Simulation summary

ordered Mg0.8Zn0.2O (R-3m), Li_{Zn} center, 1 out of 4
functional: SevenNet-l3i5 (machine-learned potential)
substitution energy: -0.50 eV

ordered TaS0.5Se1.5 (R3m), 2D slab, 1 monolayer
functional: PBE+D3(BJ)
density of states within about 0.2 eV of the Fermi level: 0.760 states/eV per atom

Cu3In2AlO6 (copper indium aluminum oxide) (C2/m), (100) slab, 7.1-Å-thick slab
functional: DFT (PBE)
ionization energy: 5.59 eV

ordered In0.6Ga0.2Al0.2Sb (R3m), (11-20) slab, 9.0-Å-thick slab
functional: r2SCAN meta-GGA
surface energy: 0.46 J/m²

TiGeSi (F222), (110) slab, 6.3-Å-thick slab
functional: DFT-LDA
remark: doubtful: it includes the strain energy of another functional's geometry
surface energy: 1.85 J/m²

CoNi2Cu2 (I4/mmm)
functional: DFT (PBEsol)
volume: 10.8 Å³ per atom

Hf4CN2 (I-4m2)
functional: PET-OMAD-S (machine-learned potential)
lowest optical phonon at the zone centre (negative if imaginary): 129.9 cm⁻¹

FeCoNi intermetallic (Imm2)
functional: DFT (PBE)
density of states within about 0.2 eV of the Fermi level: 1.071 states/eV per atom
mean Fermi velocity: 2.553 10⁵ m/s
spin polarisation near the Fermi level: -71.62 %
largest spin moment on one atom: 2.538 μB

ordered Sc0.75Al0.25N (R-3m), (11-20) slab, 4.6-Å-thick slab
functional: r2SCAN meta-GGA
mean distance to the nearest neighbour: 2.054 Å
distance between the film's outermost nuclei: 3.094 Å
shortest distance between two atoms: 1.886 Å

YSc4AlGaN7 (Cm)
functional: DFT (PBEsol)
mean distance from Al to its 6 nearest neighbours: 2.129 Å
mean distance from Ga to its 6 nearest neighbours: 2.234 Å

ordered BaSnHf0.5Zr1.5O6 (Cm)
functional: DFT (PBEsol)
calculated band gap: 2.86 eV

AgInTe2 (silver indium telluride) (R-3m), Hg_{In} center, 1 out of 7
functional: r2SCAN meta-GGA
substitution energy: 0.99 eV